When the ligand transfer F* + HI → I* + HF, which hands I to a top Sc atom (originally bonded to 5 F) on five-coordinate site of ScF<sub>3</sub>(100) (1.62 nm² cell) is calculated with r2SCAN+rVV10 (remark: the saddle covers only a later part of the step; the saddle may be that of another motion), the I-Sc separation at the saddle point (bond formed in the reaction) is 2.90 Å, the H-F separation at the saddle point (bond formed in the reaction) is 0.93 Å, the r(H-I) at the TS, bond broken is 3.72 Å and the lower bound on ν‡, the imaginary frequency at the saddle point is 142 1/cm.